hexagonal La2O3 (#164), Si substitutional on La, spin-1/2 center with charge 0, near-Cs symmetry by DD-PBE0 on HSE06 geometries (remark: this charge is never the stable one; probably depends on the cell's size) -> total lanthanum spin population 0.54 electrons, total oxygen spin population 0.45 electrons, total silicon spin population 0.00 electrons